Calculated properties

HfO2 in Pbcn, orthorhombic, N-for-O substitution, 1 in 16; r2SCAN; lattice constant a 4.904 Å; lattice constant b 5.775 Å; lattice constant c 5.247 Å; mean distance from the doped site to its 3 nearest neighbours 2.145 Å; change in volume per atom 1.061 %
SrNbO3 in I4/mcm, tetragonal, neutral O vacancy (4-fold site), 40-atom cell, from the pure elements; HSE06 (remark: doubtful: it includes the strain energy of another functional's geometry); formation energy 6.11 eV
BaMg2PtAu in I4mm, (100) surface, 6.6 Å film; HSE06 (remark: doubtful: it includes the strain energy of another functional's geometry); surface energy 0.78 J/m²
HfCu4Zn4 in I4/mmm, tetragonal, Li-for-Zn substitution, 1 in 12; r²SCAN+SOC (remark: doubtful: it includes the strain energy of another functional's geometry); substitution energy -0.13 eV
K8Na3Tl13 in R-3m, Sr substituting for K (12-fold site), 1 in 8; PET-OMat-S (machine-learned potential); substitution energy -0.23 eV
YCo2In(001) slab in Pmma, orthorhombic, 21.2 Å film; HISS; density of states within about 0.2 eV of the Fermi level 0.253 states/eV per atom; spin polarisation near the Fermi level 29.59 %; largest spin moment on one atom 2.122 μB
Mo4ReS9Te in Cm, monoclinic, nanosheet, 1 layer; HSE06+D3(BJ); net magnetic moment 0.04 μB per atom
SrRh2Zn2 in I4/mmm; r²SCAN+D3(BJ)-ATM; volume 18.7 Å³ per atom